Crystal  Space group  Theory  Result  experimental value
O2Pt  Pa-3  r2SCAN meta-GGA  lattice constant a 4.919 Å; density 12.67 g/cm³; mean distance to the nearest neighbour 2.010 Å  O2Pt (P-3m1): density 10.2 g/cm³
CuMo  Pmma  DFT (PBEsol)  density of states within about 0.2 eV of the Fermi level 0.738 states/eV per atom; mean Fermi velocity 3.785 10⁵ m/s  -